Q: What does r²SCAN give for tetragonal intermetallic Mg3In4Al (I4/mmm, no. 139)?
A: The lightness in the CIE L*a*b* color space is 95, the a* is 0.00, the CIE b* is 0.00 and the CIELAB chroma C* is 0.00.

Q: What does r²SCAN give for orthorhombic strontium nickel hydride Sr2NiH4 (Pmmn, no. 59)?
A: The E above hull is 38 meV/atom, the atomization energy per atom is 3.04 eV atom⁻¹ and the ρ_calc is 3.74 g/cm^3.

Q: What does r²SCAN give for orthorhombic intermetallic SrZnGa2Sn (Imm2, no. 44)?
A: The absolute value of the nuclear quadrupole coupling constant of zinc is 8.46 MHz, the highest zero-field quadrupole resonance frequency of the Zn nuclei is 2.53 MHz, the principal component of the electric field gradient at the tin site is -13.1 ×10²¹ V/m² and the Sn-site field-gradient asymmetry parameter is 0.36.

Task: estimate the r²SCAN result for SrLaAgZn (F-43m).
Answer: average Bader volume of Sr 20.2 Å^3, average Bader volume of La 26.9 Å^3, average Bader volume of Ag 33.7 Å^3 and average Bader volume of Zn 31.0 Å^3